Calculated properties

compound; symmetry; method; result
Hf2SnF11; Ibam; HSE; "computed minimum direct band gap 1.63 eV; computed E_g (with SOC) 1.58 eV"
Sn2MnRbI8; P-1; r²SCAN+U+rVV10; "energy above the ground-state hull 105 meV atom⁻¹; mass density 4.86 g cm⁻³; formation energy per atom including spin-orbit coupling -0.672 eV per atom"
HgH4TeO6; Pna21; r²SCAN+rVV10; formation energy from the elements -1.0 eV per atom
InPdRhLa; P-3m1; r²SCAN; "reflectance at 450 nm 48 %; reflectance at 550 nm 48 %; reflectance at 633 nm 53 %; reflectance at 650 nm 54 %"
PbNi2Ho2; Cmmm; r²SCAN; "absorptive part of the interband relative permittivity at 3 eV 14; absorptive part of the interband relative permittivity at 5 eV 7.0"
disilicon hexaiodide; R-3; r²SCAN+rVV10; formation energy from the elements -0.4 eV per atom
Au2PtMn; I4/mmm; r²SCAN; largest magnetic moment from the spin density integrated over an atomic sphere 4.20 Bohr magnetons
C8H12N2O5; P-1; r²SCAN+rVV10; "electron effective mass in a direction tilted 4 degrees from the a axis 17 m₀; electron m* at 5° relative to [01−1] 27 m₀"